Pt<sub>9</sub>MgAl<sub>2</sub> [P-3m1, #164] / GGA-PBEsol / elastic constant C33 406.8 GPa / elastic constant C44 87.21 GPa / Poisson's ratio (Hill average) 0.319 / longitudinal speed of sound in a polycrystal 4.625 km/s / transverse speed of sound in a polycrystal 2.384 km/s / elastic Debye temperature 324.7 K